DFT results

formula  symmetry  theory  remark  result
Li3MoO4  I-42m  r2SCAN meta-GGA  -  heat of formation -2.21 eV/atom
Sc3Mg2Pd3  P63/mcm  anisotropic Eliashberg theory in r2SCAN  -  anisotropic Migdal–Eliashberg critical temperature Tc (r²SCAN, SOC-corrected where applicable) 2.5 K
Ga2GeTe  I-42d  r2SCAN meta-GGA  the doped crystal may be unstable  EPC constant λ at an n-type doping level of 0.1 electrons/atom (r2SCAN) 0.72; ω_log (r2SCAN, electron doping of 0.1 e/atom) 9.6 meV; anisotropic Tc at a doping of 0.1 electrons per atom (r2SCAN) 3.9 K; Tc at 0.1 e/atom electron doping (r2SCAN) 3.8 K
ZrPd2 intermetallic  Immm  r2SCAN+rVV10  -  plasma frequency anisotropy ωp,mid/ωp,max along the principal axes 0.99; solar absorptance of a flat surface 51 %; T_vis (daylight, 10 nm thick film) 36 %; −ε1/ε2 at 633 nm 0.00; 633 nm reflectivity 38 %; 633 nm reflectivity contrast between light polarizations 3 points
Co3Ni7  C2/m  r2SCAN, from the optical spectrum  -  free-carrier plasma energy 6.72 eV
barium vanadium oxide Ba3V4O13  C2/c  Boltzmann equation in r2SCAN+U  -  r2SCAN+U BTE mode-averaged phonon linewidth normalized by frequency at 300 K 11.73 %
barium silicide Ba2Si  Pnma  Boltzmann equation in r2SCAN  -  relative coherence contribution to the lattice thermal conductivity at 300 K (BTE, r2SCAN) 10.17 %; ratio of the largest to the smallest principal lattice thermal conductivity at 300 K calculated with r2SCAN 1.07; minimum over directions of the r2SCAN lattice thermal conductivity (LTC) at 300 K 1.02 W/(m·K); r2SCAN average phonon linewidth-to-frequency ratio at 300 K 2.6 %; average κL at 300 K (BTE, r2SCAN) 1.05 W/(m·K)
La3ZnGa2 intermetallic  P-3m1  r2SCAN meta-GGA  -  plasma frequency anisotropy ωp,mid/ωp,max along the principal axes 0.98; solar absorptance of a flat surface 39 %; T_vis (daylight, 200 nm thick film) 0.00 %; −ε1/ε2 at 555 nm 0.29; 555 nm reflectivity 63 %; 555 nm reflectivity contrast between light polarizations 0 points